{"formula": "gallium arsenide", "case": "hydrogen–selenium complex (H_i–Se_As), charge +1, spin 1/2, about C3v symmetry, nucleus: As with 4 Ga at 2.42 to 2.46 Å, 3.63 Å from the atom with the most spin, mean of 3 alike", "xc": "HSE06", "remark": "this charge is never the stable one; the isotropic part lacks core polarization; in a test radical the isotropic part was over 25% off the all-electron value", "principal ⁷⁵As hyperfine value (smallest in size) [MHz]": 15.0, "principal ⁷⁵As hyperfine value (middle in size) [MHz]": 15.7, "principal ⁷⁵As hyperfine value (largest in size) [MHz]": 20.7}